DFT results

Cd2Zn3S3Se2 [Imm2, #44] / optB88-vdW / energy of formation: -0.77 eV per atom
Zr2WTa3 [R-3m, #166] / EAM (force field) (remark: doubtful: it relaxed to a cell whose proportions differ from the given one's by over 8%; without LO-TO splitting) / top optical phonon: 224 cm⁻¹